First-principles data

According to PET-OMat-S (machine-learned potential), orthorhombic FePdNi$_{3}$ [Cmcm, #63] has a lowest optical phonon at the zone centre (negative if imaginary) of 104.4 cm⁻¹. At the PET-OMat-S (machine-learned potential) level, tetragonal YRu$_{4}$Si$_{6}$ [I$\bar{4}$2m, #121] shows a lowest optical phonon at the zone centre (negative if imaginary) of 39.64 cm⁻¹.